{"formula": "Pb2ZnO3", "sg": "P4mm", "xc": "HSE06@PBE", "theoretical Eg [eV]": 2.51}